SrP2N4 (C2) by DFT (r2SCAN) => density 3.96 g cm⁻³, energy above the lowest-energy combination of other phases 41 meV atom⁻¹, cohesive energy 4.98 eV/atom
La$_{4}$Mn$_{3}$O$_{12}$ (P$\bar{1}$, No. 2) by DFT (r2SCAN) => density 6.71 g cm⁻³, cohesive energy 6.09 eV/atom
FeOCl (ferric oxychloride) (Pmmn, No. 59) by r²SCAN+U+rVV10 => density 3.62 g cm⁻³ [observed: density 3.606 g/cm³ (single crystal, X-ray density)]
Cu$_{7}$PbSn (P4/nmm, No. 129) by DFT (r2SCAN) => density 9.15 g cm⁻³, energy above the lowest-energy combination of other phases 50 meV atom⁻¹, cohesive energy 3.65 eV/atom, N(E$_{F}$) 0.31 per eV per atom
Be$_{2}$O$_{4}$Ti (R$\bar{3}$, No. 148) by DFT (r2SCAN) => density 3.15 g cm⁻³, energy above the lowest-energy combination of other phases 84 meV atom⁻¹, cohesive energy 6.42 eV/atom
RbB$_{3}$O$_{5}$ (rubidium triborate) (C2/c, No. 15) by r²SCAN+rVV10 => density 3.45 g cm⁻³, cohesive energy 6.39 eV/atom
CoO(OH) (P21/c) by r²SCAN+U+rVV10 => density 4.88 g cm⁻³, energy above the lowest-energy combination of other phases 32 meV atom⁻¹ [observed: CoO(OH) (R-3m): density 4.72 g/cm³]
Na2CuFe2O6 (C2) by r²SCAN+U => density 4.29 g cm⁻³, energy above the lowest-energy combination of other phases 66 meV atom⁻¹
CuLa$_{2}$PtSn$_{4}$ (I$\bar{4}$2m, No. 121) by DFT (r2SCAN) => density 8.45 g cm⁻³, energy above the lowest-energy combination of other phases 173 meV atom⁻¹, cohesive energy 4.40 eV/atom, N(E$_{F}$) 0.72 per eV per atom
Mg$_{2}$O$_{4}$V (Imma, No. 74) by DFT (r2SCAN) => density 3.70 g cm⁻³, cohesive energy 5.62 eV/atom [observed: Mg2O4V (spinel, Fd-3m): density 3.66 g/cm³ (X-ray density)]
LiN$_{2}$Nb (P$\bar{3}$m1, No. 164) by DFT (r2SCAN) => density 4.75 g cm⁻³, energy above the lowest-energy combination of other phases 226 meV atom⁻¹, cohesive energy 5.31 eV/atom
ZrReP (Pnma) by DFT (PBE) => density 10.78 g cm⁻³, energy above the lowest-energy combination of other phases 117 meV atom⁻¹, cohesive energy 6.67 eV/atom, N(E$_{F}$) 0.54 per eV per atom
RaCd2P2 (I4/mmm) by r²SCAN+rVV10 => density 6.72 g cm⁻³, energy above the lowest-energy combination of other phases 27 meV atom⁻¹, cohesive energy 2.94 eV/atom
RbOCN (rubidium cyanate) (Ima2, No. 46) by DFT (r2SCAN) => density 2.91 g cm⁻³, cohesive energy 5.08 eV/atom
AlNiSc (P4$_{1}$22, No. 91) by DFT (r2SCAN) => density 4.71 g cm⁻³, energy above the lowest-energy combination of other phases 11 meV atom⁻¹, cohesive energy 4.72 eV/atom, N(E$_{F}$) 0.65 per eV per atom
Ba$_{3}$Cl$_{2}$O$_{5}$Tb$_{2}$ (I4/mmm, No. 139) by r²SCAN+rVV10 => density 6.02 g cm⁻³, energy above the lowest-energy combination of other phases 6 meV atom⁻¹
ErNiSi$_{2}$ (Cmcm, No. 63) by DFT (r2SCAN) => density 7.43 g cm⁻³, energy above the lowest-energy combination of other phases -28 meV atom⁻¹, N(E$_{F}$) 0.33 per eV per atom
Cl$_{3}$CsMo (C2/c, No. 15) by r²SCAN+U+rVV10 => density 3.75 g cm⁻³, energy above the lowest-energy combination of other phases 126 meV atom⁻¹
ZrPdAuSi2 (I-4m2) by DFT (PBE) => density 8.97 g cm⁻³, energy above the lowest-energy combination of other phases 64 meV atom⁻¹, cohesive energy 4.98 eV/atom, N(E$_{F}$) 0.34 per eV per atom
N$_{2}$NbTa (P$\bar{6}$m2, No. 187) by DFT (r2SCAN) => density 11.58 g cm⁻³, energy above the lowest-energy combination of other phases 11 meV atom⁻¹, cohesive energy 7.33 eV/atom, N(E$_{F}$) 0.04 per eV per atom
Cl$_{5}$SnTl$_{3}$ (C2/m, No. 12) by r²SCAN+rVV10 => density 5.86 g cm⁻³, energy above the lowest-energy combination of other phases 41 meV atom⁻¹, cohesive energy 3.08 eV/atom
Mg$_{5}$Mn$_{2}$Sn$_{2}$Te$_{3}$ (I4/mmm, No. 139) by DFT (r2SCAN) => density 4.97 g cm⁻³, energy above the lowest-energy combination of other phases 55 meV atom⁻¹, cohesive energy 2.92 eV/atom, N(E$_{F}$) 0.29 per eV per atom
LaO$_{6}$RbTc$_{2}$ (Pmma, No. 51) by DFT (r2SCAN) => density 6.79 g cm⁻³, energy above the lowest-energy combination of other phases -51 meV atom⁻¹, cohesive energy 5.72 eV/atom
AsPtY (P$\bar{6}$2m, No. 189) by DFT (r2SCAN) => density 10.27 g cm⁻³, energy above the lowest-energy combination of other phases 110 meV atom⁻¹, cohesive energy 5.49 eV/atom, N(E$_{F}$) 0.07 per eV per atom
LiS$_{2}$Tb (R$\bar{3}$m, No. 166) by r²SCAN+rVV10 => density 4.71 g cm⁻³, energy above the lowest-energy combination of other phases -40 meV atom⁻¹
KSb$_{3}$Zn$_{4}$ (P4/mmm, No. 123) by DFT (r2SCAN) => density 5.24 g cm⁻³, energy above the lowest-energy combination of other phases 21 meV atom⁻¹, cohesive energy 2.01 eV/atom, N(E$_{F}$) 0.12 per eV per atom
KNbS$_{5}$Sr$_{2}$ (I4/mcm, No. 140) by DFT (r2SCAN) => density 3.27 g cm⁻³
O$_{3}$RuTl (R$\bar{3}$, No. 148) by DFT (r2SCAN) => density 7.00 g cm⁻³, energy above the lowest-energy combination of other phases -6 meV atom⁻¹, cohesive energy 4.43 eV/atom
OsPtW (Pnma, No. 62) by DFT (r2SCAN) => density 21.17 g cm⁻³, energy above the lowest-energy combination of other phases 15 meV atom⁻¹, cohesive energy 7.44 eV/atom, N(E$_{F}$) 0.38 per eV per atom
KTl2InF6 (P21/c) by DFT (r2SCAN) => density 6.00 g cm⁻³, energy above the lowest-energy combination of other phases -8 meV atom⁻¹, cohesive energy 3.81 eV/atom
FeSe$_{2}$ (iron diselenide) (Cmce, No. 64) by DFT (r2SCAN) => density 4.10 g cm⁻³, cohesive energy 3.47 eV/atom [observed: FeSe2 (Pnnm): density 7.134 g/cm³ (300 K)]
CuNa$_{2}$RbSe$_{2}$ (I4/mmm, No. 139) by r²SCAN+rVV10 => density 3.30 g cm⁻³, energy above the lowest-energy combination of other phases 58 meV atom⁻¹, cohesive energy 3.08 eV/atom